{"formula": "alpha-cristobalite SiO2 (101) surface carrying 4.9 × 10¹⁴ single silanols/cm²", "case": "those unreacted O-H bonds that were held in place (1 per cell) around the step O-MoOCl3* + H → O-MoOCl2* + HCl (earlier: MoOCl4 binds at O-H and loses Cl as HCl), in-plane cell area of 1.6 nm²", "xc": "finite-field PBEsol", "remark": "not checked against measurements; each bond is taken as a local mode", "total IR absorption intensity of these bonds' stretches in the step's initial state (E-field along the surface normal) [km/mol]": 8}